- Si(110), with one H on each top Si atom, after replacing 9.6 H per nm² by I, removal of one surface atom as SiI4(g), 1.25 nm² cell: RPBE//r2SCAN+rVV10 (remark: not checked against measurements; a rebuilt layer, which a real surface needn't reach; an upper bound) energy of removal at the most favourable site found, using surface ligands where any are needed -0.16 eV
- 4H polytype SiC(11-20), adsorbed H coverage 14.9 nm⁻² on the initially clean surface, removal of one surface atom as CH4(g), 1.07 nm² cell: RPBE//r2SCAN+rVV10 (remark: not checked against measurements; an upper bound) energy of removal at the most favourable site found, using surface ligands where any are needed 3.68 eV